Calculated properties

a single Al adatom on Rh(110)
functional: DFT-PBEsol
shortest distance to an Rh atom at the transition state of the lowest-barrier hop: 2.32 Å
height h at the TS of the most favorable hop, above the top atom of the clean surface: 1.11 Å
QTAIM (Bader) charge at the saddle point of the lowest-barrier hop: 1.41 e
absolute Hirshfeld spin moment of the adatom at the saddle point of the easiest hop: 0.00 μ_B